Calculated properties

O₅Sr₂Ti₂ [Cc] by r2SCAN+U shifted to the HSE06 gap -> calculated absorption onset relative to the band gap 0.27 eV, photon energy at which the direct absorption coefficient reaches 10 μm⁻¹ 2.26 eV, absorption coefficient at 589 nm from direct transitions 4.4 per μm, limiting efficiency of a 0.5-micrometre-thick solar cell based on the direct absorption spectrum 24.7 %
AlIn₂Sr₈ [Immm] by r2SCAN -> unscreened Drude plasma frequency ħω_p 1.48 eV, minimum principal-axis bare plasma energy ħω_p,min 1.13 eV, lowest plasmon energy ħω_pl 9.31 eV, localized surface plasmon resonance quality factor −ε1/ε2 at 633 nm 0.26, solar-weighted absorptance of an optically thick sample 47 %, luminous transmittance T_lum for a 10 nm thin film 38 %
Al₂O₃ [P1] by r2SCAN -> CBM effective mass 0.47 mₑ
G-phase Co₁₆Sc₆Si₇ by r2SCAN -> highest spin moment in any atom-centred sphere 1.23 μB, ΔE (lowest non-altermagnetic order minus lowest altermagnetic order) -45 meV per magnetic atom
MgAu8In2 [Immm] by r2SCAN -> L* (CIELAB colour) 88, colour parameter a* 2, b* value 9, chroma in the CIE L*a*b* colour space 9
C12H11ClN4O [P-1] by r2SCAN+rVV10 -> energy separation between the two highest valence bands 0.12 eV
Dion–Jacobson BiCsNb₂O₇ by r2SCAN shifted to the HSE06 gap -> long-wavelength refractive index 2.11, high-frequency dielectric constant 4.46, 589 nm refractive index 2.17, Δn (long-wavelength limit) 0.038, Δn(589 nm) 0.032, Abbe value 27
Mg₂Y Laves phase by r2SCAN -> interband part of Im ε(ω) at a photon energy of 3 eV 9.7, interband part of Im ε(ω) at a photon energy of 5 eV 6.2
AgCs₃Po [P6₃/m] by r2SCAN+rVV10 -> ρλ along the worst axis 285 ×10⁻¹⁶ Ω m²
Cu₄PtZn₅ [P4/mmm] by r2SCAN -> modulus of rigidity 42.4 GPa, elastic modulus 116 GPa, Poisson's ratio σ 0.37, crystallographic density Dx 10.1 g cm⁻³, bulk modulus (K) 145 GPa, universal anisotropic index 9.0
BaRh₅Si₃ [Cmcm] by r2SCAN -> σ_abs/V for a small spherical nanoparticle in water at λ = 400–700 nm 18 μm²/μm³, σ_abs/V for a small spherical nanoparticle in water at λ = 700–1350 nm 5.6 μm²/μm³
Ca2Pt9Al16 [Immm] by r2SCAN -> hyperbolic bandwidth 0.00 eV, mean interband ε″ (800–2500 nm) 38
KPd2Sb2 [C2/m] by r2SCAN+rVV10 -> electronic DOS at the Fermi energy 0.35 per eV per atom
I₂Se₂Ti [P1̄] by r2SCAN+rVV10 -> dNN(Se–Se) 2.30 Å, closest Ti–Se contact distance 2.59 Å, closest Ti–I contact distance 2.84 Å
CGaTi₃ [Pmmn] by r2SCAN -> n(C 2p) per atom summed over filled states 3.4, DOS-weighted average of E − EF over occupied C 2p states -3.46 eV
LaMnCrO6 [P-31c] by r2SCAN+U -> total magnetic moment per atom 0.44 μ_B/atom